With harmonic transition-state theory on r2SCAN+rVV10//rev-vdW-DF2, we obtain for splitting of chemisorbed SiH₂Br₂ into adsorbed SiHBr₂ and a hydrogen adatom on Si-terminated Mo₃Si(110) (remark: the same calculation in rev-vdW-DF2 missed its lab check on barriers; it probably has a faster way to split) a log₁₀ of the forward rate constant k_f (s⁻¹) at 200 °C of 10.8, a log₁₀ of the forward rate constant k_f (s⁻¹) at 300 °C of 11.3, a log₁₀ of the forward rate constant k_f (s⁻¹) at 400 °C of 11.7, a log10(k_rev/s⁻¹) at 300 °C, per site at unit coverages of 13.1 and a reactive sticking coefficient at 300 °C (log10) of 0.0. Calculations on the reaction Ni(dmap)2* → Ni(CH3N(CH3)CH2C(CH3)O)(dmap)* + H* on Ni/Si-terminated NiSi(111) (dmap: 1-dimethylamino-2-propoxide) with harmonic transition-state theory on optB88-vdW//rev-vdW-DF2 (remark: the same calculation in rev-vdW-DF2 missed its lab check on barriers) yield a log₁₀ of the forward rate constant k_f (s⁻¹) at 200 °C of 5.4, a log₁₀ of the forward rate constant k_f (s⁻¹) at 300 °C of 6.9, a log₁₀ of the forward rate constant k_f (s⁻¹) at 400 °C of 8.0, a log10(k_rev/s⁻¹) at 300 °C, per site at unit coverages of -7.7 and a reactive sticking coefficient at 300 °C (log10) of 0.0. Calculations on *SiCl₂(CH₃)₂ → *SiCl(CH₃)₂ + *Cl over Ru(0001) with harmonic transition-state theory on optB88-vdW//rev-vdW-DF2 (remark: the same calculation in rev-vdW-DF2 missed its lab check on barriers) yield a log₁₀ of the forward rate constant k_f (s⁻¹) at 200 °C of 5.5, a log₁₀ of the forward rate constant k_f (s⁻¹) at 300 °C of 6.7, a log₁₀ of the forward rate constant k_f (s⁻¹) at 400 °C of 7.6, a log10(k_rev/s⁻¹) at 300 °C, per site at unit coverages of -6.9 and a reactive sticking coefficient at 300 °C (log10) of -3.3. Calculations on the reaction Rh(acac)(cod)* → Rh(cod)* + acac* on Rh(111) precovered with 10.2 H per nm² (1.57 nm² cell, acac: acetylacetonate, cod: 1,5-cyclooctadiene) with harmonic transition-state theory on r2SCAN+rVV10//rev-vdW-DF2 (remark: the same calculation in rev-vdW-DF2 missed its lab check on clean surfaces' barriers; DFT didn't follow the whole path; the slab's lower magnetic state isn't used; may be too fast, as any rise to the separated fragments isn't counted) yield a log₁₀ of the forward rate constant k_f (s⁻¹) at 200 °C of 9.0, a log₁₀ of the forward rate constant k_f (s⁻¹) at 300 °C of 9.8 and a log₁₀ of the forward rate constant k_f (s⁻¹) at 400 °C of 10.3.